{"compound": "TiIrSi2", "space_group": "P21/m", "method": "DFT-PBEsol", "near-Fermi-level density of states (DOS, window half-width ≈ 0.4 eV) [states/eV per atom]": 0.547}
{"compound": "CaPb3", "space_group": "Pm-3m", "method": "DFT-PBE", "remark": "doubtful", "near-Fermi-level density of states (DOS, window half-width ≈ 0.4 eV) [states/eV per atom]": 0.512}